DFT results

compound	case	functional	remark	lower limit of log10 of the uptake-rate ratio W(110)/SiO2 at 150 °C	lower limit of log10 of the uptake-rate ratio W(110)/SiO2 at 250 °C	lower limit of log10 of the uptake-rate ratio W(110)/SiO2 at 350 °C	upper end of the range of log10(rate on W(110) / rate on SiO2) for uptake at 150 °C	upper end of the range of log10(rate on W(110) / rate on SiO2) for uptake at 250 °C	upper end of the range of log10(rate on W(110) / rate on SiO2) for uptake at 350 °C
clean W(110) surface versus an a-SiO2 surface with 4.1 OH groups per nm²	initial uptake of HfCl4 after the inhibitor C6H6 (100 Pa; a full layer wherever it stays), precursor at 10 Pa	transition-state theory on rev-vdW-DF2//r²SCAN+rVV10 (no better than guessing on published processes)	this method missed its lab check on sticking probabilities; first steps on ideal surfaces, not a film's selectivity; one patch of a glass that a learned potential made; the limits are for a further step that takes 1 s or no time; the slab has a lower form; this approach missed its lab check on selectivity; uptake on W(110) is rough	-14.5	-14.7	-14.6	-2.5	-2.6	-2.2